Calculated properties

Within GGA-PBEsol, AlIn2Sb3 (space group P-3m1) is found to have a lattice constant a of 4.213 Å, a lattice constant c of 10.16 Å, a density of 6.611 g/cm³ and a mean distance to the nearest neighbour of 2.925 Å.
PtFeGe2 (space group P21) ((001) biaxial strain, ε = -2.4%) was studied in PET-OMat-S (machine-learned potential), where its energy relative to the unstrained cell equals 5.713 meV/atom and its mean in-plane stress, positive in tension equals -2.858 GPa.
PtIrS2Te2 (space group Cm) (+1.5% (001) biaxial strain, out-of-plane dimension fixed) was studied in PBE+D3(BJ), where its calculated band gap equals 0.00 eV.
copper aluminate spinel was studied in GGA-PBE (remark: doubtful), where its density of states within about 0.4 eV of the Fermi level equals 0.451 states/eV per atom and its spin polarisation near the Fermi level equals -79.15 %.